Calculated properties

When the initial uptake of MoCl5 after the inhibitor butanal (100 Pa; a full layer wherever it stays) on uncovered Mo(110) vs. NH₂/NH-terminated amorphous Si₃N₄ (4.3 and 4.3 per nm² respectively) (precursor supplied at 10 Pa) is calculated with transition-state theory on r2SCAN+rVV10 (no better than guessing on published processes) (remark: this method missed its lab check on sticking probabilities; first steps on ideal surfaces, not a film's selectivity; one patch of a glass that a learned potential made; the limits are for a further step that takes 1 s or no time; the slab has a lower form; this approach missed its lab check on selectivity; uptake on Mo(110) is rough; uptake on Si3N4 may be too high), the lower bound on log10(r_uptake on Mo(110) / r_uptake on Si₃N₄) at 400 °C is -2.6, the lower bound on log10(r_uptake on Mo(110) / r_uptake on Si₃N₄) at 550 °C is -4.9, the upper bound on log10 of the uptake-rate ratio, Mo(110) to Si₃N₄, at 400 °C is -1.4 and the upper bound on log10 of the uptake-rate ratio, Mo(110) to Si₃N₄, at 550 °C is -1.5.

We ran HSE06 on Ni_Hf defect in a free-standing 1T-HfS₂ monolayer and found that its lowest-energy charge state for a mid-gap Fermi level is -1 e, its highest stable charge state is 1 e and its stable charge state, min. is -2 e.

When the point defect Cr_Ta in Ta₃N₅ (Cmcm, #63) (occupying 8f with 6 N neighbours at an average 2.09 Å) is calculated with G0W0 from r2SCAN + r2SCAN relaxation energies (remark: less sure for a partly filled d or f shell; a charge may not be stable; not converged with the cell's size; not checked against measurements), the transition level ε(+/0) measured from the VBM is 0.72 eV.

When a substrate-free ZrO₂ film 6 cation layers thick, cut parallel to the (110) plane of the tetragonal P42/nmc crystal (indexing cell 3.6 Å × 3.6 Å × 5.2 Å, O-to-NH substitution density of 2 per 26 Å² per side) is calculated with PBEsol on r2SCAN+rVV10 geometries (remark: not checked against measurements), the energy of the parent bulk crystal relative to the bulk monoclinic (P21/c) phase is 78.7 meV per cation.

When the gas-phase dissociative electron attachment e⁻ + ReO2(OH) → ReO(OH) + O⁻ is calculated with PBE0-D3(BJ)//ωB97X-D3(BJ) (remark: not checked against measurements), the thermochemical onset at 0 K is 5.45 eV.

We ran ωB97X-D3(BJ) on gaseous IrH2F⁻ (doublet, anion of: fluorodihydridoiridium) and found that its harmonic frequency 1 of 6 (lowest to highest) is 113 cm^-1, its harmonic frequency 2 of 6 (lowest to highest) is 265 cm^-1, its harmonic frequency 3 of 6 (lowest to highest) is 462 cm^-1, its harmonic frequency 4 of 6 (lowest to highest) is 839 cm^-1, its harmonic frequency 5 of 6 (lowest to highest) is 2238 cm^-1 and its harmonic frequency 6 of 6 (lowest to highest) is 2295 cm^-1.

We ran r2SCAN on r2SCAN+rVV10 geometries on a C atom (bonded to O and Co, and to Rh of the surface; one of 2 alike) of intact adsorbed CoCp(CO)2 on Rh(111) (clean surface) (coverage = 1.01/nm2) (remark: at best metastable, as a reacted form is lower) and found that its Bader effective charge of carbon in the ground state is 0.85 e, its final-state partial charge on C from Bader analysis, including the charge of the core hole is 0.14 e and its Bader electrons gained by the adsorbate upon core-hole creation (overestimates the charge transfer) is 1.05.

We ran HSE06 on r2SCAN geometries on a Ga atom (bonded to 5 O; 3.74 Å from the defect) at an O vacancy (charge +2; the missing O was bonded to 3 Ga; nearest metals Ga at 1.9 Å, Ga at 1.9 Å, Ga at 2.4 Å, Zn at 2.7 Å and Zn at 3.1 Å) in non-crystalline In–Ga–Zn oxide with [In]:[Ga]:[Zn] = 1:3:2 (remark: such values missed their lab check; a learned potential made the glass) and found that its ⁷¹Ga quadrupolar coupling constant C_Q is 13.2 MHz.

When FeB-type TiSi (relaxed using the r2SCAN functional, b the shortest axis and a the longest) is calculated with HSE06 + Boltzmann transport with a constant relaxation time (remark: the same calculation in r2SCAN missed its lab check on Hall coefficients for a constant mean free path; a component's sign depends on the scattering that is assumed), the low-field ordinary Hall constant at 295 K for a field applied along the a direction (positive if hole-like) is -13.8 ×10⁻¹⁰ m³/C, the ordinary RH (B ∥ b, B → 0, 295 K) is -33.1 ×10⁻¹⁰ m³/C, the ordinary Hall coefficient R0 in the low-field limit (T = 295 K, H ∥ c, negative for electrons) is -5.66 ×10⁻¹⁰ m³/C and the ordinary RH at 295 K (low-field limit, directional average, negative if electron-like) is -17.5 ×10⁻¹⁰ m³/C.

When gaseous SiF3(SH) (name: trifluoro(sulfanyl)silane) is calculated with ωB97M-V//ωB97X-D3(BJ), the ΔE for cation relaxation from the neutral equilibrium structure is -0.50 eV.

We ran r2SCAN+rVV10 on the reaction Si-Si + H2 → Si-H + H-Si of one molecule with one Si-Si bond in amorphous Si₄₀C₄₄H₆₀ (SiC:H, [H] = 42 at.%) (single site chosen for a low-energy TS: bond length 2.4 Å, Si under attack bound to 3 C and 1 Si, departing Si bound to 3 C and 1 Si with angles of 96°, 101° and 118° to that bond) (remark: this method missed its lab check on reaction energies; the glass is a bond-switching model) and found that its Gibbs free energy of reaction at 25 °C with each gas at 1 bar is 0.87 eV, its Gibbs free energy of reaction at 400 °C with each gas at 1 bar is 1.38 eV and its Gibbs free energy of reaction at 900 °C with each gas at 1 bar is 2.08 eV.

We ran CCSD(T)//PBE0-D3(BJ) on the gas-phase reaction SnH3(SH) → SnH3 + SH (remark: not checked against measurements) and found that its bond dissociation enthalpy, ΔH_298 is 302.6 kJ mol⁻¹.

When the gas-phase reaction Nb(OEt)5 + H2O → Nb(OH)(OEt)4 + EtOH is calculated with PBE0-D3(BJ) (remark: not checked against measurements), the ΔH_298K for the reaction is 8.7 kJ mol⁻¹ and the reaction entropy at 298 K and 1 bar is 28 J/(mol K).

When surface decomposition of CH₃CO* to CH₃C* + O* on the Al termination of RuAl(100) is calculated with r2SCAN+rVV10//rev-vdW-DF2 (remark: not checked against measurements), the ΔE_rxn (species adsorbed separately) is 0.33 eV.

We ran scalar-relativistic LDA on a neutral Sc atom interacting with a neutral Au atom in vacuum (lowest electronic state found, head-on collision, vs. center-of-mass energy) (remark: not checked against measurements) and found that its closest-approach distance at 1 eV is 1.780 angstrom, its closest-approach distance at 3 eV is 1.708 angstrom, its closest-approach distance at 10 eV is 1.551 angstrom, its closest-approach distance at 30 eV is 1.343 angstrom, its closest-approach distance at 100 eV is 1.088 angstrom and its closest-approach distance at 300 eV is 0.860 angstrom.

When an intermediate minimum on the potential energy surface for the gas-phase ligand exchange TiBr₄ + AlI₃ → TiBr₃I + AlBrI₂ (spin multiplicity 1, containing both the breaking and the forming bonds) is calculated with PW6B95-D3(BJ)//ωB97X-D3(BJ) (remark: not checked against measurements), the enthalpy change from the free reactants at 298 K is -53.2 kJ mol⁻¹.

We ran r2SCAN on an O atom (bonded to 3 In; 3.77 Å from the defect) at interstitial H (charge -1; as H on metal; nearest metals In at 1.9 Å, In at 2.1 Å, In at 2.9 Å, In at 3.0 Å and Zn at 3.4 Å) in non-crystalline In–Ga–Zn oxide with [In]:[Ga]:[Zn] = 4:1:1 (remark: such values missed their lab check; a learned potential made the glass; usually not the lowest form at this charge) and found that its NQCC C_Q for ¹⁷O is 3.84 MHz and its ηQ is 0.59.

When Ru on Be's site in wurtzite BeO (P63mc) is calculated with DD-RSH-CAM (remark: less sure for a partly filled d or f shell; the host's gap may be too wide), the transition level ε(2+/+) measured from the VBM is 3.54 eV, the transition level ε(2+/+) measured down from the CBM is 8.14 eV, the transition level ε(+/0) measured from the VBM is 4.98 eV, the donor ionization energy (+/0) is 6.69 eV, the acceptor ionization energy (0/-) is 6.81 eV and the transition level ε(0/-) measured down from the CBM is 4.86 eV.

When a rearranged form of bare C54-TiSi2(001), after adsorbing 3.8 Cl per nm² (1.57 nm² supercell) is calculated with r2SCAN+rVV10 (remark: a rebuilt layer, which a real surface needn't reach), the Bader charge state (average net charge) of newly added Cl attached to 1 Ti is -0.59 e and the mean Cl-Ti bond length for added Cl bonded to 1 Ti is 2.238 angstrom.

We ran r2SCAN+rVV10 on rescaled rev-vdW-DF2 geometries on Al-terminated Al₃Ta(110) with one Ta atom 4.0 Å below the surface replaced by W (remark: the same calculation in rev-vdW-DF2 missed its lab check on pure metals) and found that its formation energy of substitutional W on the Ta site (referenced to the elemental solids) is 0.64 eV.

We ran PBEsol on the band of the symmetric Si-H stretch of SiH3 bonded to Ge (one mode per cell) at the reacting site after the step SiH4(g) → SiH3* + H* (at the two atoms of one dimer (bare Si and bare Ge)) on otherwise H-passivated Si(001)-(2×1) surface (2.4 nm² surface cell) (remark: the product may have lower forms) and found that its average interatomic distance in the bonds that stretch is 1.499 angstrom.

We ran r2SCAN on a freestanding (111) thin film (t = 4.97 nm) of NiSi₂ (Fm3̄m, #225) (48-atomic-layer slab, Si-terminated on both sides, unrelaxed spacing of 0.78 Å to the subsurface Ni layer, T = 300 K, transport along [101̄], projected onto atomic spheres) and found that its G_surf/G_total (ballistic, surface states having over 75% of their weight within 5 Å of the surface) is 9 %.

When *Mo(C₆H₆)(NH₃) → *Mo(NH₃) + *C₆H₆ on β-Mo₂N(001) (Mo/N-terminated) is calculated with harmonic transition-state theory on rev-vdW-DF2 (remark: this method missed its lab check on barriers; close to its periodic image, so may depend on the cell's size), the log10 of the rate constant of the forward reaction in s⁻¹ at 200 °C is 5.0, the log10 of the rate constant of the forward reaction in s⁻¹ at 300 °C is 6.5 and the log10 of the rate constant of the forward reaction in s⁻¹ at 400 °C is 7.6.

We ran r2SCAN+rVV10 on lanthanum-doped Al₀.₇₅Sc₀.₂₅N, hexagonal BN-like polymorph with planarity enforced, 16.7% cation-site doping (film constrained in plane to the (0001) net of the wurtzite phase, equibiaxial strain +1%, alloy modeled by one Al₂₈Sc₁₂La₈N₄₈ SQS) and found that its average QTAIM atomic charge of Al is 2.48 e, its average QTAIM atomic charge of La is 1.77 e, its average QTAIM atomic charge of Sc is 1.86 e and its average QTAIM atomic charge of N is -2.21 e.